Calculated properties

At the DFT (PBEsol) level, ordered Ga₀.₅Al₀.₅P₀.₅Sb₀.₅ (space group R3m) shows an electron effective mass m* of 0.29 m0.